Calculated properties

- W(110) (clean surface), ZrCl4 adsorbed on a full inhibitor layer of butanethiol (bound by BuSH → C4H9S* + ½ H2; 6.1 per nm²), supercell area of 1.48 nm²: rev-vdW-DF2//r²SCAN+rVV10 (remark: not checked against measurements) adsorption energy for molecular (undissociated) adsorption, negative if favorable -0.36 eV
- bare (100) face of TiN, tricarbonyl(trimethylenemethane)ruthenium adsorbed on a full inhibitor layer of phenol (bound by phenol → C6H5O* + ½ H2; 5.6 per nm²), supercell area of 1.78 nm²: optB88-vdW//r²SCAN+rVV10 (remark: not checked against measurements) adsorption energy for molecular (undissociated) adsorption, negative if favorable -0.53 eV
- Cu(110) (clean surface), tricarbonyl(trimethylenemethane)ruthenium adsorbed on a full inhibitor layer of (dimethylamino)trimethylsilane (bound by SiMe3(NMe2) → SiC5H14N* + ½ H2; 1.9 per nm²), less one molecule per cell,, supercell area of 1.08 nm²: optB88-vdW//r²SCAN+rVV10 (remark: not checked against measurements) adsorption energy for molecular (undissociated) adsorption, negative if favorable -1.46 eV
- a-SiO2 with a surface OH coverage of 4.1 per nm², bis(cyclopentadienyl)dihydridomolybdenum adsorbed on a full inhibitor layer of acetic acid (bound by AcOH + OH* → C2H3O2* + H2O; 3.4 per nm²), less one molecule per cell,, supercell area of 1.45 nm²: r²SCAN+rVV10 (remark: not checked against measurements; one patch of a glass that a learned potential made; the slab has a lower form) adsorption energy for molecular (undissociated) adsorption, negative if favorable -0.67 eV